At the RPBE level, the Σ5 (310)[001] symmetric tilt CSL boundary in L1₂ Al₃Sc with Sc substituted by P (solute coverage of one atom per 1.06 nm²) (remark: not checked against measurements; the solute relaxes over 1 Å off that site) shows a segregation energy from a substitutional site in bulk Al3Sc (negative if bound) (most stable site) of -1.36 eV.